a free-standing (010) film of 6 cation layers cut from polar orthorhombic (Pca21) ZrO2, polar axis c, with 1 × (O added as a peroxide) on each face per 27 Å² cell; r2SCAN+rVV10 (remark: not checked against measurements); surface relaxation of the metal-layer spacing d_1,2 compared with the bulk crystal (first layer outermost, mean of both surfaces) 8.5 %; surface relaxation of the metal-layer spacing d_2,3 compared with the bulk crystal (first layer outermost, mean of both surfaces) -0.3 %; surface relaxation of the metal-layer spacing d_3,4 compared with the bulk crystal (first layer outermost, mean of both surfaces) 0.3 %
a free-standing (110) film of 5 cation layers cut from tetragonal (P42/nmc) Hf0.5Zr0.5O2, indexed on a 3.6 × 3.6 × 5.2 Å cell, Hf and Zr in alternate planes, bare; r2SCAN+rVV10 (remark: this method missed its lab check; the film left that phase as it relaxed, and what it became depends on the search); interlayer relaxation between cation layers 1 and 2 relative to the bulk (numbered from the surface with the higher vacuum level) 5.5 %; interlayer relaxation between cation layers 2 and 3 relative to the bulk (numbered from the surface with the higher vacuum level) 4.7 %; interlayer relaxation between cation layers 3 and 4 relative to the bulk (numbered from the surface with the higher vacuum level) 5.3 %; interlayer relaxation between cation layers 4 and 5 relative to the bulk (numbered from the surface with the higher vacuum level) 4.8 %